Task: estimate the DFT-PBEsol result for PtMo$_{3}$Nb$_{4}$ (space group #47).
Answer: V/N 16.3 A^3/atom

Task: estimate the DFT-PBEsol result for LaCsTe$_{2}$ (space group #160) (+2.4% uniaxial strain parallel to [11-20]).
Answer: V/N 42.1 A^3/atom